We ran r2SCAN with HSE06 band edges on an Ir$_{3}$Sb gate on HfO$_{2}$ (remark: a learned potential made the glass; doubtful) and found that its p-type SBH is 3.088 eV. We ran r2SCAN with hybrid band edges on the Sc$_{0.8}$Zr$_{0.2}$O$_{1.6}$/GaN interface (remark: a learned potential made the glass) and found that its valence band offset (VBO, hole barrier) is 1.147 eV. We ran r2SCAN+rVV10 with HSE06 band edges on a Bi (0001) contact to single-layer Bi$_{2}$Se$_{3}$ (remark: this method failed a lab check: a barrier's change between two contacts, against spectra) and found that its p-type SBH is 1.643 eV. We ran r2SCAN with HSE06 band edges on a largely disordered TlZr gate on ZrO$_{2}$ (remark: a learned potential made the glass; doubtful) and found that its p-type SBH is 4.191 eV. When a Pd gate on HfSiO$_{4}$ is calculated with r2SCAN with HSE06 band edges (remark: a learned potential made the glass; doubtful), the p-type SBH is 3.434 eV. We ran r2SCAN with HSE06 band edges on crystalline AuNi on amorphous HfO2 with 7 O/nm² between them (remark: a learned potential made the glass; doubtful) and found that its p-type SBH is 1.616 eV. We ran r2SCAN with HSE06 band edges on a crystalline NbTiC$_{2}$ gate on HfO$_{2}$, with 2 O/nm² at the interface (remark: a learned potential made the glass; doubtful) and found that its p-type SBH is 2.508 eV. We ran r2SCAN+rVV10 with HSE06 band edges on the cubic CoSi (110)/rhombohedral BiAlO$_{3}$ (11-20) interface (remark: this method failed a lab check: a barrier's change between two metals on one substrate) and found that its p-type SBH is 2.85 eV.